Calculated properties

Task: estimate the rSCAN result for CaSrAl7Ge (P4mm) (remark: doubtful: it includes the strain energy of another functional's geometry).
Answer: formation energy per atom -0.28 eV per atom

Q: What does WC give for SnGe (F-43m)?
A: The formation energy per atom is 0.02 eV per atom.

Task: estimate the PET-OMat-S (machine-learned potential) result for tetragonal PbCdNiFe (P4mm, no. 99).
Answer: formation energy per atom 0.40 eV per atom

Task: estimate the DFT-PBE result for Sr2ScNbO6 (Pmm2).
Answer: formation energy per atom -3.09 eV per atom

Task: estimate the DFT-PBE result for orthorhombic TiSnSr2O6 (Pmm2, no. 25) (remark: doubtful: it includes the strain energy of another functional's geometry).
Answer: formation energy per atom -2.67 eV per atom

Q: What does SevenNet-l3i5 (machine-learned potential) give for WFe2 Laves phase?
A: The formation energy per atom is -0.10 eV per atom.

Task: estimate the DFT-r2SCAN result for orthorhombic Sn3CdO4 (Pmm2, no. 25) (remark: doubtful: it includes the strain energy of another functional's geometry).
Answer: formation energy per atom -1.26 eV per atom

Q: What does DFT-PBE give for cubic AlNi2Mo (Fm-3m, no. 225)?
A: The formation energy per atom is -0.20 eV per atom.

Q: What does DFT (LDA) give for tetragonal InSc5Y2N8 (P4/mmm, no. 123) (remark: doubtful: it includes the strain energy of another functional's geometry)?
A: The formation energy per atom is -1.97 eV per atom.

Q: What does DFT (LDA) give for hexagonal Zr3TaC4 (P-6m2, no. 187)?
A: The formation energy per atom is -0.61 eV per atom.

When VN (B1, Fm-3m) is measured, the formation enthalpy is -217.3 kJ/mol.
Q: What does LAK give for hexagonal vanadium(III) nitride (P6_3/mmc, no. 194)?
A: The formation energy per atom is -1.18 eV per atom.

Task: estimate the revPBE result for orthorhombic AlCuTi2 (Pmmm, no. 47) (remark: doubtful: it includes the strain energy of another functional's geometry).
Answer: formation energy per atom -0.23 eV per atom

Task: estimate the DFT-PBEsol result for tetragonal Cd2Hg2O3Se (P4/mmm, no. 123).
Answer: formation energy per atom -0.44 eV per atom

Q: What does SevenNet-0 (machine-learned potential) give for monoclinic RuZrPb2O6 (C2/m, no. 12)?
A: The formation energy per atom is -1.71 eV per atom.

Task: estimate the DFT-PBEsol result for rhombohedral NiCo3Si4 (R3, no. 146).
Answer: formation energy per atom -0.69 eV per atom

Task: estimate the DFT-PBE result for an ultrathin sheet of NbTaO2Se2.
Answer: formation energy per atom -1.54 eV per atom

Task: estimate the optB88-vdW result for tetragonal Nb2Ta2CN3 (I4/mmm, no. 139) (remark: doubtful: it includes the strain energy of another functional's geometry).
Answer: formation energy per atom -1.07 eV per atom

Q: What does r2SCAN+D3(BJ) give for rhombohedral Al3GaAsSb3 (R3m, no. 160) (remark: doubtful: it includes the strain energy of another functional's geometry)?
A: The formation energy per atom is -0.27 eV per atom.

Task: estimate the SevenNet-l3i5 (machine-learned potential) result for tetragonal Pt3Pd3CoMn (P-4m2, no. 115).
Answer: formation energy per atom -0.17 eV per atom

Task: estimate the LAK result for cubic Al3S4 (Fd-3m, no. 227) (remark: doubtful: it includes the strain energy of another functional's geometry).
Answer: formation energy per atom -1.03 eV per atom

Q: What does DFT-PBE give for monoclinic Al2InScN4 (P2/m, no. 10)?
A: The formation energy per atom is -0.89 eV per atom.

Task: estimate the DFT-PBEsol result for HfMoO4 (P4/mmm) (remark: not the ground state).
Answer: formation energy per atom -2.67 eV per atom

Task: estimate the DFT-PBEsol result for wurtzite beryllium telluride.
Answer: formation energy per atom -0.35 eV per atom

Q: What does SevenNet-0 (machine-learned potential) give for tetragonal Y2Si3As4O3 (P-42_1m, no. 113)?
A: The formation energy per atom is -1.34 eV per atom.